{"compound": "subsurface interstitial P in stepped Ru(10-15)", "system": "most stable subsurface site at depths of 2.15 to 4.3 Å, 1.0 P per nm²", "method": "BEEF-vdW on rescaled rev-vdW-DF2 geometries", "remark": "the same calculation in rev-vdW-DF2 missed its lab check on pure metals; metastable, as a structure with a displaced host atom lies over 1 eV lower", "absorption energy (P taken from gaseous PH3 minus 3/2 H2, negative if exothermic) [eV]": 3.02, "energy relative to P on the surface [eV]": 5.76}
{"compound": "subsurface interstitial N under the Si/Ti-terminated C54-TiSi2(131) surface", "system": "cell axes ordered a < b < c, 1.4 N/nm², most stable subsurface site (2.15–4.3 Å)", "method": "r2SCAN+rVV10 on rescaled rev-vdW-DF2 geometries", "remark": "the same calculation in rev-vdW-DF2 missed its lab check on pure metals", "absorption energy (N taken from gaseous NH3 minus 3/2 H2, negative if exothermic) [eV]": 1.32, "energy relative to N on the surface [eV]": 2.06}
{"compound": "interstitial hydrogen impurity just beneath the (111) face of aluminum", "system": "most stable subsurface site at depths of 2.15 to 4.3 Å, 2.0 H per nm²", "method": "RPBE on rescaled rev-vdW-DF2 geometries", "absorption energy (H taken from gaseous ½ H2, negative if exothermic) [eV]": 0.76}
{"compound": "atomic nitrogen incorporated interstitially just below the Si-terminated (10-12) facet of NbSi2", "system": "most stable subsurface site at depths of 2.15 to 4.3 Å, 1.0 N per nm²", "method": "BEEF-vdW on rescaled rev-vdW-DF2 geometries", "remark": "the same calculation in rev-vdW-DF2 missed its lab check on pure metals", "absorption energy (N taken from gaseous NH3 minus 3/2 H2, negative if exothermic) [eV]": 2.29, "energy relative to N on the surface [eV]": 2.57}
{"compound": "interstitial boron impurity just beneath the (110) face of niobium", "system": "most stable subsurface site at depths of 2.15 to 4.3 Å, 1.6 B per nm²", "method": "BEEF-vdW on rescaled rev-vdW-DF2 geometries", "remark": "the same calculation in rev-vdW-DF2 missed its lab check on pure metals", "absorption energy (B taken from gaseous BH3 minus 3/2 H2, negative if exothermic) [eV]": -0.77, "energy relative to B on the surface [eV]": -0.08}